Computed values

Task: estimate the r2SCAN+rVV10 result for the reaction Al-O + HBr → Al-Br + H-O of one molecule with one Al-O bond in Al$_2$SiO$_5$ glass (at one 1.75 Å bond picked as typical, with the attacked Al bonded to 4 O, and the leaving O to 3 Al at angles of 93° and 146° to the bond) (remark: a learned potential made the glass; other bonds change too; the molecule splits at another bond first).
Answer: ΔZPE of reaction (vs. free molecule + bare glass) 0.19 eV

Q: What does PBEsol on r2SCAN geometries give for substitutional iron on the nitrogen site (Fe$_\text{N}$) in Ta$_4$N$_3$ [I4/mmm, #139] (vacancy-ordered rock-salt structure, the lowest of the inequivalent sites) (remark: not checked against measurements)?
A: The defect formation energy of dissolved Fe, chemical potentials set by bulk Fe and N$_2$ is 5.74 eV.

Q: What does RPBE//r2SCAN+rVV10 give for the reaction H(surface) + HF(g) → F(surface) + H2(g) on diamond(111), with one H on each top C atom, after replacing 9.1 H per nm² by F (0.88 nm² cell) (remark: r2SCAN+rVV10 missed its lab check on metals)?
A: The avg. reaction energy, zero to current coverage is 1.05 eV and the mean differential reaction energy over the coverage step from 4.6 per nm² to this coverage is 1.22 eV.

Task: estimate the ωB97M-V/SMD//B3LYP-D4 result for the transition state for acid hydrolysis of the Ge-Si bond of GeH$_2$(OH)-SiH$_3$ (a SiGe cluster model) by H$_3$O⁺ in water (3 further explicit waters, etchant at 1 mol/L, direct path with no adduct; at this point: Ge-O forms, Ge-Si breaks and 4 H transfers).
Answer: Ge–Si(leaving group) Wiberg bond index 0.29, intrinsic atomic orbital (IAO) charge on the Ge center 1.05 e, IAO-derived partial atomic charge on the Si being displaced 0.07 e and Wiberg bond index of the forming Ge–O bond 0.45

Q: What does HSE06 on r2SCAN geometries give for an In atom (bonded to 5 O; to 6 O without the defect; 3.66 Å from the defect) at an O vacancy with one H 2.8 Å away (charge -1; as H on metal; the missing O was bonded to 2 In and 1 Zn; the metals nearest to the vacant site are In at 1.8 Å, Zn at 1.9 Å, In at 2.5 Å, Zn at 2.7 Å and In at 3.6 Å) in amorphous In-Zn oxide (In:Zn = 5:1) (remark: such values missed their lab check, which had only other elements; a learned potential made the glass; it may ionize in a larger cell; metals trap two of the electrons, and in HSE06 such forms are almost never as stable as charge +1)?
A: The C_Q (e²qQ/h) of ¹¹⁵In is 312 MHz.

Task: estimate the DFT-HSE06 result for Al-on-Ga substitution close to the interface of a pseudomorphic Al$_{0.25}$Ga$_{0.75}$N layer on GaN(0001) (1.0 Å into the GaN from interface 1, the Ga face, (0001), of GaN against Al0.25Ga0.75N, at a site bonded to 4 N) (remark: one site in one model; shallow levels aren't counted).
Answer: stable charge state across the GaN band gap 0.00 e

Q: What does HSE06 on r2SCAN geometries give for Zn-substituted BAs (F-43m, B-site dopant fraction 3.12%, dopant concentration 1.1×10²¹ cm⁻³) (periodic array of neutral dopants, at the undoped r2SCAN lattice, no spin-orbit coupling) (remark: this method missed its lab check)?
A: The computed energy gap change due to doping, between the band edges of host character is -0.204 eV.

Q: What does DFT-r2SCAN give for gold in an interstitial position (Au$_\text{i}$) in zinc blende gallium(III) arsenide [F-43m, #216] (net spin 1 μB at charge 0 and 0 μB at charge -1, in a metastable form at charge -1) (remark: one charge is never the lowest (negative U); such energies were too low in their lab check)?
A: The vertical electron photoionization energy of the defect in charge state -1 is 0.39 eV and the classical (Franck-Condon) emission energy for radiative hole capture at charge -1 is 0.57 eV.